Calculated properties

Formula & System & Functional & Remark & Result \\
\hline
gaseous dmap & name: 1-dimethylamino-2-propoxyl radical & ωB97M-V//ωB97X-D3(BJ) & not checked against measurements & adiabatic ionisation energy to the rearranged cation 4.30 eV \\
gaseous SbMePh & name: methyl(phenyl)antimony & ωB97M-V//ωB97X-D3(BJ) & not checked against measurements & adiabatic ionization potential 7.07 eV \\
gaseous Ni(Me-amd)2 & name: bis(N,N'-dimethylacetamidinato)nickel & ωB97M-V//ωB97X-D3(BJ) & not checked against measurements & adiabatic ionization potential 6.51 eV; electron affinity (adiabatic) 0.26 eV; negative-ion vertical detachment energy 0.88 eV \\
gaseous AlMe(NC4H8) & name: methyl(pyrrolidino)aluminium & ωB97M-V//ωB97X-D3(BJ) & not checked against measurements & adiabatic ionization potential 5.99 eV \\